crystal	symmetry	functional	refractive index for polarisation parallel to the b-axis	index of refraction (polarization at polar angle 41° from z, azimuth 180° from x)	index of refraction (polarization at polar angle 49° from z, azimuth 0° from x)
AgAsO2	C2, No. 5	DFT (r2SCAN)	1.948	2.025	2.063